{"formula": "Al2Ca6N", "sg": "C2/m", "xc": "WC", "remark": "doubtful: it includes the strain energy of another functional's geometry", "ΔEf [eV atom⁻¹]": -0.5}
{"formula": "YIn4GaN6", "sg": "C2/m", "xc": "HSE06", "ΔEf [eV atom⁻¹]": -0.1}
{"formula": "Zn2Hg3CdSe6", "sg": "Cm", "xc": "HSE06", "ΔEf [eV atom⁻¹]": -0.6}
{"formula": "Ti2Pt2InSb", "sg": "I-42d", "xc": "r2SCAN+rVV10", "remark": "doubtful: it includes the strain energy of another functional's geometry", "ΔEf [eV atom⁻¹]": -0.9}
{"formula": "Cu2PbO2", "sg": "I41/amd", "xc": "HSE06", "ΔEf [eV atom⁻¹]": -0.6}
{"formula": "InCu3Mg3", "sg": "R-3m", "xc": "HSE06", "remark": "doubtful: it includes the strain energy of another functional's geometry", "ΔEf [eV atom⁻¹]": 0.0}
{"formula": "AgPdYMg", "sg": "F-43m", "xc": "PBEsol", "ΔEf [eV atom⁻¹]": -0.5}
{"formula": "Ru4ZrTi3", "sg": "Pmmm", "xc": "PBEsol", "ΔEf [eV atom⁻¹]": -0.7}